Q: What does r2SCAN+rVV10 give for the band of the Si-O stretch of OH bonded to Si (mixed with the motion of the slab's own bonds; the higher in wavenumber of 2 such; one mode per cell) at the reacting site before the step O-HfI3* + H2O → O-HfI2(OH)* + HI (earlier: HfI4 binds at O-H and loses I as HI) on α-cristobalite SiO2(101) with a single-silanol density of 4.9 nm⁻² (A_cell = 1.6 nm²) (remark: not checked against measurements)?
A: The surface-normal component of the infrared intensity per cell is 1.1 km/mol.

Q: What does GGA-PBEsol give for the band of the Ge-H stretch of GeH bonded to Cl and two Si (one mode per cell) at the reacting site before the step Cl* + H* → HCl(g) (with one atom from each of two neighbouring top atoms that aren't dimerised (GeH-Cl and GeH-H); each site atom also has an outer H) on Si(001)-2×1 with all other surface sites capped by H (A_cell = 2.4 nm²) (remark: not checked against measurements)?
A: The surface-normal component of the infrared intensity per cell is 0.2 km/mol.